| Formula | Symmetry | Case | Theory | Remark | Result |
|---|---|---|---|---|---|
| monoclinic ZrO2 | P2_1/c, #14 | complex of gallium on the zirconium site and titanium on the zirconium site | hybrid DFT (HSE06) | the host may rearrange around Ga_Zr–Ti_Zr(+2); the host may rearrange around Ga_Zr(+1) | binding energy (positive if they attract) (Ga_Zr(+1) + Ti_Zr(+1) → Ga_Zr–Ti_Zr(+2)) 0.22 eV |
| baddeleyite-type HfO2 | - | complex of carbon on the oxygen site and silicon on the hafnium site | DFT (r2SCAN) | C_O–Si_Hf(+6) has rearranged away from the named sites; C_O–Si_Hf(+6) may not be converged; the host may rearrange around C_O(+6); C_O(+6) may not be converged | binding energy (positive if they attract) (C_O(+6) + Si_Hf(0) → C_O–Si_Hf(+6)) 2.51 eV |